1. reaction Ti(CH3CH(CH3)O)(CH3C(CH3)O)* → Ti(CH3CH(CH3)O)* + CH3C(CH3)O* on Al-terminated Al3Ti(110): harmonic transition-state theory on RPBE//rev-vdW-DF2 (remark: the saddle has no imaginary mode on a rigid slab) log10 k$_{b}$ (s⁻¹ per site, unit coverages) at 300 °C 8.5
2. reaction HCOOH* → HCO* + OH* on Ru(0001) precovered with 1.3 PhEt per nm², 1.59 nm² cell, PhEt: ethylbenzene: harmonic transition-state theory on RPBE//rev-vdW-DF2 (remark: an adsorbed state may be short-lived) log10 k$_{b}$ (s⁻¹ per site, unit coverages) at 300 °C 5.6
3. cyclo[CH(SiI$_{2}$)CHCHCHCH](a) → cyclo[CH(SiI)CHCHCHCH](a) + I(a) step on a NbSi$_{2}$(10$\bar{1}$2) slab with Si termination: harmonic transition-state theory on rev-vdW-DF2 (remark: this method missed its lab check on barriers) log10 k$_{b}$ (s⁻¹ per site, unit coverages) at 300 °C 8.6
4. bond scission of adsorbed Al(CH$_{3}$)I$_{2}$ that gives Al(CH$_{3}$)I* and I* on molybdenum (110): harmonic transition-state theory on rev-vdW-DF2 (remark: this method missed its lab check on barriers; an adsorbate has partly split; a pose with a barely broken bond is lower; the path may not begin at the reactant's pose) log10 k$_{b}$ (s⁻¹ per site, unit coverages) at 300 °C -17.5
5. the reaction SiClF3* → SiClF2* + F* on Si-terminated hexagonal MoSi2(10-11): harmonic transition-state theory on RPBE//rev-vdW-DF2 log10 k$_{b}$ (s⁻¹ per site, unit coverages) at 300 °C 3.4, log10 of the fraction of gas-phase collisions with the surface that lead to reaction at 300 °C -15.1
6. the reaction CH3CHO* → CH3CO* + H* on Cu(111): harmonic transition-state theory on RPBE//rev-vdW-DF2 log10 k$_{b}$ (s⁻¹ per site, unit coverages) at 300 °C 8.2, log10 of the fraction of gas-phase collisions with the surface that lead to reaction at 300 °C -13.7
7. Al(CH$_{3}$)$_{2}$Cl* + CuCl* -> Al(CH$_{3}$)$_{2}$Cl$_{2}$* + Cu* on Al-terminated θ-CuAl$_{2}$ (001): harmonic transition-state theory on rev-vdW-DF2 (remark: this method missed its lab check on barriers; the surface itself rearranges; further bonds break past the saddle) log10 k$_{b}$ (s⁻¹ per site, unit coverages) at 300 °C 7.6
8. bond-breaking step that turns adsorbed SiI$_{2}$CH$_{2}$CHCH$_{2}$ into adsorbed SiICH$_{2}$CHCH$_{2}$ plus iodine adatom on Ni/Si-terminated NiSi(111): harmonic transition-state theory on rev-vdW-DF2 (remark: this method missed its lab check on barriers; the surface itself rearranges) log10 k$_{b}$ (s⁻¹ per site, unit coverages) at 300 °C 6.9
9. the reaction SiH2Cl2* → SiHCl2* + H* on Si-terminated C54-TiSi2(111) precovered with 8.8 Br per nm², 1.36 nm² cell: harmonic transition-state theory on RPBE//rev-vdW-DF2 (remark: the surface itself rearranges; the layer rearranges into a higher form than its reference, and a lower one may exist; an adsorbed state may be short-lived; the layer has a lower arrangement that the search missed; counts from the reactant's rearranged layer; the top may be too high, as its layer is in a higher form than the reactant's; the search may have missed a lower arrangement of the layer; may include a further rebuilding of the surface; the layer is metastable) log10 k$_{b}$ (s⁻¹ per site, unit coverages) at 300 °C -2.5
10. the reaction SiCl3CH3* → SiCl2CH3* + Cl* on Si-terminated tetragonal WSi2(112): harmonic transition-state theory on RPBE//rev-vdW-DF2 log10 k$_{b}$ (s⁻¹ per site, unit coverages) at 300 °C -6.6, log10 of the fraction of gas-phase collisions with the surface that lead to reaction at 300 °C -14.1
11. reaction Rh(C2H4)2(acac)* + O* → Rh(C2H4)2* + CH3C(O)2CHC(CH3)O* on Rh(211), acac: acetylacetonate: harmonic transition-state theory on r2SCAN+rVV10//rev-vdW-DF2 (remark: the same calculation in rev-vdW-DF2 missed its lab check on barriers; a pose with a barely broken bond is lower; only an estimate, as no saddle converged; the slab's lower magnetic state isn't used) log10 k$_{b}$ (s⁻¹ per site, unit coverages) at 300 °C 3.1
12. Mo(NH)* dissociation to MoN* and H* on the Mo/N termination of β-Mo$_{2}$N(001): harmonic transition-state theory on RPBE//rev-vdW-DF2 log10 k$_{b}$ (s⁻¹ per site, unit coverages) at 300 °C 4.8
13. CCCCC* dissociation into CCCC* and C* on the Co/Si-terminated CoSi(100) surface: harmonic transition-state theory on r2SCAN+rVV10//rev-vdW-DF2 (remark: the same calculation in rev-vdW-DF2 missed its lab check on barriers; the surface itself rearranges; the saddle has no imaginary mode on a rigid slab; the barrier may be too low, as DFT didn't follow the whole path; the slab's lower magnetic state isn't used) log10 k$_{b}$ (s⁻¹ per site, unit coverages) at 300 °C 8.2
14. the reaction AlH3Br* → AlH3* + Br* on Al-terminated γ-TiAl(110): harmonic transition-state theory on optB88-vdW//rev-vdW-DF2 (remark: the same calculation in rev-vdW-DF2 missed its lab check on barriers) log10 k$_{b}$ (s⁻¹ per site, unit coverages) at 300 °C 12.1
15. bond scission of adsorbed IrCl$_{2}$ that gives IrCl* and Cl* on iridium (111): harmonic transition-state theory on optB88-vdW//rev-vdW-DF2 (remark: the same calculation in rev-vdW-DF2 missed its lab check on barriers) log10 k$_{b}$ (s⁻¹ per site, unit coverages) at 300 °C 9.7
16. conversion of Al(CH3CH(CH2)CH3)2 and RuCl4 into Al(CH3CH(CH2)CH3)2Cl and RuCl3 (all adsorbed) on the aluminum-terminated (100) face of RuAl: harmonic transition-state theory on r2SCAN+rVV10//rev-vdW-DF2 (remark: the same calculation in rev-vdW-DF2 missed its lab check on barriers; a bond is so stretched that an adsorbate may be little more than its pieces; the barrier may be too low, as DFT didn't follow the whole path) log10 k$_{b}$ (s⁻¹ per site, unit coverages) at 300 °C 3.7
17. SiBr$_{2}$I_ads → SiBr$_{2}$_ads + I_ads on silicon-terminated TaSi$_{2}$(10$\bar{1}$2): harmonic transition-state theory on RPBE//rev-vdW-DF2 (remark: the surface itself rearranges) log10 k$_{b}$ (s⁻¹ per site, unit coverages) at 300 °C 10.5
18. reaction Ir(C2H4)2(Cp)* → Ir(cyclo[CCHCHCHCH])(C2H4)2* + H* on Si-terminated IrSi(011) (axes b < a < c): harmonic transition-state theory on optB88-vdW//rev-vdW-DF2 (remark: the same calculation in rev-vdW-DF2 missed its lab check on barriers) log10 k$_{b}$ (s⁻¹ per site, unit coverages) at 300 °C -4.0, log10 of the fraction of gas-phase collisions with the surface that lead to reaction at 300 °C -0.8
19. CH$_{3}$CH(CH$_{2}$)CH$_{3}$ detachment step on Al–Co-terminated CoAl(110) (AlCp(CH$_{3}$CH(CH$_{2}$)CH$_{3}$)2* → AlCp(CH$_{3}$CH(CH$_{2}$)CH$_{3}$)* + CH$_{3}$CH(CH$_{2}$)CH$_{3}$*): harmonic transition-state theory on rev-vdW-DF2 (remark: this method missed its lab check on barriers; the program warned about an electronic state) log10 k$_{b}$ (s⁻¹ per site, unit coverages) at 300 °C 3.7
20. W(110) surface reaction step N(CH$_{3}$)$_{2}$(s) + H$_{2}$O$_{2}$(s) → HN(CH$_{3}$)$_{2}$(s) + OOH(s), with (s) denoting an adsorbed surface species: harmonic transition-state theory on r2SCAN+rVV10//rev-vdW-DF2 (remark: the same calculation in rev-vdW-DF2 missed its lab check on barriers; only an estimate, as no saddle converged; a reactant or product has no intact minimum) log10 k$_{b}$ (s⁻¹ per site, unit coverages) at 300 °C 7.1
21. reaction Sc(cyclo[C(CH2)CHCHCHCH])* → Sc* + cyclo[C(CH2)CHCHCHCH]* on Al/Sc-terminated Al3Sc(111) precovered with 12.1 N per nm², A = 1.16 nm²: harmonic transition-state theory on RPBE//rev-vdW-DF2 (remark: the surface itself rearranges; the layer rearranges into a higher form than its reference, and a lower one may exist; the layer rearranges into a lower form than its reference; the layer has a lower arrangement that the search missed; counts from the reactant's rearranged layer; the top may be too high, as its layer is in a higher form than the reactant's; may include a further rebuilding of the surface) log10 k$_{b}$ (s⁻¹ per site, unit coverages) at 300 °C -11.0
22. the reaction TiI4* → TiI3* + I* on N/Ti-terminated TiN(100): harmonic transition-state theory on optB88-vdW//rev-vdW-DF2 (remark: the same calculation in rev-vdW-DF2 missed its lab check on barriers; DFT didn't follow the whole path) log10 k$_{b}$ (s⁻¹ per site, unit coverages) at 300 °C 0.2, log10 of the fraction of gas-phase collisions with the surface that lead to reaction at 300 °C 0.0